[r2SCAN+rVV10] Cs2NaGaBr6 (space group Fm-3m): density = 4.38 g/cm3, signed distance to the hull of all other phases (positive above) = 40 meV/atom